| Compound | Space group | Case | Functional | Remark | Result | experiment |
|---|---|---|---|---|---|---|
| PtNiSi2 | Pmn21 | (100) surface, 7.0 Å film | RPBE | doubtful: it includes the strain energy of another functional's geometry | E_surf 1.42 J m⁻² | - |
| HfZrO4 | Pmma | - | HSE03 | - | calculated widest DOS gap near the Fermi level EF 5.695 eV; calculated energy separation between the highest filled and lowest empty states 5.695 eV | - |
| trigonal ordered In₀.₂₅Al₀.₇₅N | P3m1 | - | PBEsol | - | formation energy -1.06 eV/atom | - |
| Pd4TeSe7 | R3 | - | r2SCAN | - | mass per unit volume 7.343 g cm⁻³; ⟨dNN⟩ 2.493 Å; length of lattice vector a 8.911 Å; length of lattice vector c 10.91 Å; mean separation ⟨d⟩ between tellurium and its 4 closest neighbors 2.640 Å; mean separation ⟨d⟩ between selenium and its 4 closest neighbors 2.584 Å | - |
| tetragonal Li₃Cl₂I (100) surface | I4/mmm | 9.7 Å thick film | LAK | doubtful: the cell's symmetry or starting geometry may have kept it from a lower structure | EA 1.74 eV | - |
| cubic MgO (110) surface | Fm-3m | 11.9 Å thick film | r2SCAN+rVV10 | - | EA 2.20 eV | MgO (Fm-3m): electron affinity 0.85 eV |
| monoclinic Zn₂SnSiN₄ | Pc | - | r2SCAN | - | length of lattice vector a 5.258 Å; unit-cell parameter b 5.551 Å; length of lattice vector c 8.332 Å; mass per unit volume 5.863 g cm⁻³; ⟨dNN⟩ 1.857 Å; β (conventional cell) 129.0 degrees | - |
| TaWSe2Te2 | P3m1 | neutral Se vacancy (next to 3 W), 24-atom cell, from the pure elements | rev-vdW-DF2 | - | defect formation enthalpy ΔHf 3.64 eV | - |
| SnSSe | - | 2D sheet | PBE+D3(BJ) | doubtful | EA 5.44 eV | - |
| cubic ordered GaAs₀.₇₅P₀.₂₅ | P-43m | - | PBE | - | alloy formation enthalpy from the F-43m parent compounds GaP and GaAs 6.755 meV/atom | - |
| tetragonal B₃AlP₄ | P-4m2 | neutral P vacancy (VP) (next to 2 B), pure-element reservoirs, 32-atom supercell | PBEsol+D3(BJ) | doubtful: it includes the strain energy of another functional's geometry | defect formation enthalpy ΔHf 3.08 eV | - |
| rhombohedral CoAl | R-3m | - | PBEsol | - | length of lattice vector a 2.682 Å; length of lattice vector c 11.50 Å | - |
| monoclinic InGaAl₂N₄ | Cm | neutral Al vacancy (VAl) (site 4 of 4), 32-atom host supercell | r2SCAN | doubtful | calculated widest DOS gap near the Fermi level EF 0.426 eV | - |
| rhombohedral RbCl | R-3m | S-for-Cl substitution (SCl), biaxial ε∥ = +1% on (111), doping level 1/16 | PBE | - | length of lattice vector a 5.713 Å; length of lattice vector c 6.879 Å; mean dopant–neighbour distance over the 8 closest atoms 3.504 Å; volume change per atom 0.314 % | - |
| trigonal C₂Si | P3m1 | neutral Si-on-C antisite defect (SiC) (site 3 of 4), -1.2% biaxial strain in the (0001) plane (cubic {111}), 24-atom supercell | PBE | - | largest displacement of a host atom 0.343 Å | - |
| SnS2 | I-42d | (110) surface, 13.6 Å film | HSE06@PBE | - | calculated band gap Eg 2.62 eV | bulk SnS2 (hexagonal, P-3m1): band gap 2.3 eV |
| GeSi5 | Imm2 | (100) surface, 7.7 Å film, hydrogen-capped | HSEsol | - | IP 5.16 eV | - |
| rhombohedral MgCdSn₂O₆ | R3 | - | r2SCANh | - | calculated widest DOS gap near the Fermi level EF 3.203 eV; calculated energy separation between the highest filled and lowest empty states 3.203 eV | - |
| LaRh3B | Pm-3m | - | RPBE | doubtful | DOS near EF (about ±0.4 eV) 0.543 states/eV per atom | - |
| trigonal AgCuAl | P3m1 | neutral Ag-on-Cu antisite defect (AgCu), 27-atom host supercell | LDA | - | DOS near EF (about ±0.4 eV) 0.310 states/eV per atom | - |
| orthorhombic CuSe | Pmmn | 2D sheet, 2 monolayers | PBE+D3 | - | vacuum work function 4.89 eV | - |
| tetragonal K₂PdCl₄ | P4/mmm | Sr-for-K substitution (SrK), biaxial ε∥ = +0.75% on (001), doping level 1/8 | HSE06 | - | highest spin magnetic moment among all atomic sites 0.185 Bohr magnetons | - |
| monoclinic CdHg₂Zn₃Se₆ | Cm | Al-for-Zn substitution (AlZn) (site 2 of 2), Al doping level: 11.1% | PBE | - | length of lattice vector a 7.350 Å; unit-cell parameter b 12.72 Å; length of lattice vector c 7.407 Å; mean dopant–neighbour distance over the 4 closest atoms 2.479 Å; volume change per atom 1.224 % | - |
| hexagonal HfN (10-10) surface | P6₃/mmc | 8.1 Å thick film | PBE | doubtful: it includes the strain energy of another functional's geometry | E_surf 2.17 J m⁻² | - |
| θ-Al2O3 | C2/m | (001) surface, 5.5 Å film | PBE | - | EA 3.57 eV | Al2O3 (phase not stated): electron affinity 1.35 eV |
| monoclinic PdHg₂Al | Pm | - | PBE | doubtful: it includes the strain energy of another functional's geometry | formation energy -0.14 eV/atom | - |
| trigonal Ti₄S₄TeSe₃ | P3m1 | 2D sheet, 2 monolayers | PBE+D3(BJ) | - | DOS near EF (about ±0.2 eV) 0.275 states/eV per atom | - |
| α′-Ag3In | Pm-3m | (111) surface, 12.2 Å film | r2SCAN+SOC | - | vacuum work function 4.38 eV | - |
| rhombohedral PbTiCl₆ | R3 | - | LDA | - | formation energy -1.61 eV/atom | - |
| face-centered cubic Al | - | neutral O at an interstitial site (Oᵢ), 27-atom host supercell | PBE+D3(BJ) | - | DOS near EF (about ±0.4 eV) 0.387 states/eV per atom | - |
| CuPt-ordered Ga₀.₅Al₀.₅As (11-20) surface | - | 8.0 Å thick film | LDA | - | ⟨dNN⟩ 2.421 Å; z_max − z_min of the slab's atomic positions 6.492 Å; minimum distance between any two atoms 2.409 Å | - |
| orthorhombic ordered W₀.₇₅Mo₀.₂₅ | Cmmm | - | PET-OMat-S (machine-learned potential) | - | mean atomic volume 16.1 Å3/atom | - |